DFT results

With DFT (LDA), we obtain for C10H12Sb2O4 [P-1] (remark: doubtful: it includes the strain energy of another functional's geometry) a heat of formation of -0.2 eV per atom.

With DFT (r2SCAN), we obtain for Ti5CoSi2 [P-4m2] a heat of formation of -0.5 eV per atom.

Calculations on Zn5HgO6 [C2/m] with DFT (r2SCAN) yield a heat of formation of -1.3 eV per atom.

Calculations on Pb2Se3 [C2/c] with optB88-vdW (remark: doubtful: it includes the strain energy of another functional's geometry) yield a heat of formation of -0.4 eV per atom.

Calculations on Ga3As2Se [P-3m1] with DFT (PBEsol) yield a heat of formation of -0.2 eV per atom.

With DFT (r2SCAN), we obtain for Sc4BiSe3 [Pmmm] a heat of formation of -1.5 eV per atom.

Calculations on C8H6Cl4 [P-1] with HSE06+D3(BJ) (remark: doubtful: it includes the strain energy of another functional's geometry) yield a heat of formation of -0.2 eV per atom.

Calculations on YAlO2S [P4mm] with DFT (PBEsol) yield a heat of formation of -2.9 eV per atom.

With DFT (r2SCAN), we obtain for NbCoSn [P-62m] a heat of formation of 0.0 eV per atom.

With DFT (PBEsol), we obtain for Hf3GaC [Cmcm] a heat of formation of -0.7 eV per atom.

Calculations on CaSeF [C2/m] with PBEsol+D3 yield a heat of formation of -2.5 eV per atom.

Calculations on FeV2TeSe5 [Cm] with vdW-DF2 (remark: doubtful: it includes the strain energy of another functional's geometry) yield a heat of formation of -0.3 eV per atom.

Calculations on Al3NiPt [P3m1] with hybrid DFT (HSE06) yield a heat of formation of -0.9 eV per atom.

Calculations on InNi4 [Immm] (magnetic ordering: ferromagnetic) with BLYP (remark: doubtful: it includes the strain energy of another functional's geometry) yield a heat of formation of 0.1 eV per atom.

With DFT (r2SCAN), we obtain for Nb6C5As [P-31m] a heat of formation of -0.4 eV per atom.

With DFT (PBEsol), we obtain for MnNi6Ga [P4/mmm] a heat of formation of -0.2 eV per atom.